compound & symmetry & case & method & result \\
\hline
Si & C2/m & (001) slab, slab thickness 17.3 Å, H-passivated & DFT (PBEsol) & electron affinity 4.2 eV \\
BiIn2Sb & P4mm & atomically thin sheet, 1L nanosheet & PBE+D3(BJ) & mean distance to the nearest neighbour 3.035 Å; height between the outermost atoms 13.60 Å; lattice constant a 4.792 Å \\
Al6NbTa & Cmmm & substitutional W on the Nb site, -0.75% (010) epitaxial strain ({001} in tetragonal indexing), dopant fraction 1/4 & r2SCAN meta-GGA & density of states within about 0.4 eV of the Fermi level 0.147 states/eV per atom \\
WSSe & Pm & neutral S vacancy (site 2 of 4), 24-atom cell, from the pure elements & rev-vdW-DF2 & defect formation energy 3.5 eV \\